Calculated properties

We ran rSCAN on VRuCoPt (Pmmm) and found that its N(E) within ~0.4 eV of E_F is 0.764 states/eV per atom.

When Fe2Pt3Ni (P4/mmm) is calculated with AM05 (remark: doubtful: it includes the strain energy of another functional's geometry), the enthalpy of formation is -0.16 eV per atom.